{"formula": "Sr2Ag2Ga", "sg": "No. 15", "xc": "SOGGA", "density of states within about 0.2 eV of the Fermi level [states/eV per atom]": 0.617}